Compound & Case & Method & Remark & Result \\
\hline
the reaction HCOOH* → COOH* + H* on Ir(111) precovered with 1.9 (EtCp) per nm² & 1.61 nm² cell & harmonic transition-state theory on r²SCAN+rVV10//rev-vdW-DF2 & the same calculation in rev-vdW-DF2 missed its lab check on clean surfaces' barriers & log10 of the forward rate coefficient in s⁻¹ at 200 °C 7.0; log10 of the forward rate coefficient in s⁻¹ at 300 °C 7.6; log10 of the forward rate coefficient in s⁻¹ at 400 °C 8.1; log10 of the reverse rate constant in s⁻¹ at 300 °C, per site at unit coverages 1.1 \\
the reaction Ru(CH3)Cp(CO)2* → RuCp(CO)2* + CH3* on Ru(0001) precovered with 10.1 O per nm² & 1.59 nm² cell & harmonic transition-state theory on optB88-vdW//rev-vdW-DF2 & the same calculation in rev-vdW-DF2 missed its lab check on clean surfaces' barriers; may be too fast, as any rise to the separated fragments isn't counted & log10 of the forward rate coefficient in s⁻¹ at 200 °C 4.9; log10 of the forward rate coefficient in s⁻¹ at 300 °C 6.6; log10 of the forward rate coefficient in s⁻¹ at 400 °C 7.8 \\